rhombohedral Pr-Th compound PrTh in R-3m, (01-15) surface plane / DFT-r2SCAN / surface energy per unit area: 0.94 J m⁻²
rhombohedral ZnGa4P4S in R3m, (11-20) surface plane / DFT-r2SCAN / surface energy per unit area: 0.84 J m⁻²
Y2ReC2 in Pnma, (010) surface / r2SCAN+rVV10 / surface energy per unit area: 1.67 J m⁻²
monoclinic Cu2ZnSnTe2Se2 in C2, (130) surface plane / r2SCAN+rVV10 / surface energy per unit area: 0.51 J m⁻²
triclinic La2B4O9 in P-1, (100) surface plane / DFT-r2SCAN / surface energy per unit area: 0.84 J m⁻²
LaHgGa in P63mc, (0001) surface / DFT-r2SCAN / surface energy per unit area: 1.06 J m⁻²
beta-ZnP2, (100) surface plane / DFT-r2SCAN / surface energy per unit area: 0.60 J m⁻²
rhombohedral ZnAlSbTe in R3m, (01-18) surface plane / r2SCAN+rVV10 / surface energy per unit area: 0.61 J m⁻²
hexagonal La-Ni-Al compound LaNi2Al3 in P6/mmm, (10-10) surface plane, non-spin-polarized / DFT-r2SCAN / surface energy per unit area: 1.33 J m⁻²
orthorhombic RbB3O5 in P212121, (001) surface plane / DFT-r2SCAN (remark: perhaps lowered by a distortion) / surface energy per unit area: 0.52 J m⁻²
monoclinic Ca8Mg8(NO4)(AsO4)7F8 in C2, (110) surface plane / DFT-r2SCAN / surface energy per unit area: 0.94 J m⁻²
InGeSe3 in P-31m, (0001) surface / DFT-r2SCAN / surface energy per unit area: 0.03 J m⁻²